DFT results

interstitial H at the coincidence interface of C54 TiSi2(001) with N-terminated TiN(111), most stable site, one solute atom per 1.38 nm², matched at 7:19 surface cells, rotated by 4.2°, TiN strained by -3.1% and -3.6%, with a the shortest axis and c the longest; r2SCAN (remark: an idealized interface, with no sites tried inside the TiN); r_min(H–Si) measured from the solute 1.66 Å; r_min(H–Ti) measured from the solute 1.90 Å; QTAIM charge of the H solute -0.67 e; Voronoi volume of the H solute 9.5 Å3